Calculated properties

When beta-BeO is calculated with a search for surface states (r2SCAN), the computed extension of filled surface states into the gap from the valence band edge is 0.25 eV.